{"formula": "PtCu15", "sg": "P-6m2", "xc": "DFT (r2SCAN)", "lattice constant a [Å]": 5.102, "lattice constant c [Å]": 8.351, "density [g/cm³]": 10.13, "mean distance to the nearest neighbour [Å]": 2.529}
{"formula": "NaBaHgSb", "sg": "F-43m", "xc": "DFT (r2SCAN)", "shear modulus (Hill average) [GPa]": 10.52, "Young's modulus (Hill average) [GPa]": 27.98, "elastic constant C11 [GPa]": 49.53, "elastic constant C12 [GPa]": 16.52, "elastic constant C44 [GPa]": 7.71}
{"formula": "Ta2SnO6", "sg": "C2/c", "xc": "DFT-PBEsol", "calculated smallest direct gap [eV]": 2.187}
{"formula": "CoPd", "sg": "R-3m", "xc": "PBEsol+SOC", "magnetic moment [μB/atom]": 1.07, "expt.": "CoPd (Fm-3m): saturation moment per atom 1.16 μB (extrapolated to 0 K and infinite field, magnetic induction)"}